DFT results

rev-vdW-DF2 gives the band of the bend of OH bonded to Si (2 modes per cell) at the reacting site after the step O-H* + Si(nPr)Cl3 → O-Si(nPr)Cl2* + HCl on (101)-oriented alpha-cristobalite SiO2 with 4.9 Q3 Si-OH surface sites per nm² (simulation cell of 1.6 nm²) (remark: not checked against measurements; the product may have lower forms; less sure, as it couples to atoms that were held) an infrared intensity I_⊥ (per cell, field perpendicular to the surface plane) of 64 km/mol. ωB97M-V//ωB97X-D3(BJ) gives gaseous MoBr2(CO)⁺ (quartet, cation of: dibromo(carbonyl)molybdenum) (remark: the doublet is spin-contaminated, so the true gap may differ much) a relative electronic energy of the doublet state (quartet = 0) of 0.34 eV. HSE06 on r2SCAN geometries gives a Zn atom (bonded to 4 O at 1.92 to 2.03 Å) (the higher in coupling of 2 such) in indium zinc oxide (amorphous, 1 In per 3 Zn) (defect-free quenched configuration #3) (remark: such values missed their lab check; a learned potential made the glass) a ⁶⁷Zn C_Q of 22.6 MHz. r2SCAN gives C (Fd-3m) (relaxed [100] tensile loading at a fixed hydrostatic pressure of −2 GPa, stress and strain measured from equilibrium at that pressure) a dilatation at 30% applied strain in tension of 34.2 %, a dilatation at 32.5% applied strain in tension of 38.1 %, a dilatation at 35% applied strain in tension of 42.1 %, a dilatation at 37.5% applied strain in tension of 46.2 %, a dilatation at 40% applied strain in tension of 50.6 % and a dilatation at 42.5% applied strain in tension of 54.7 %.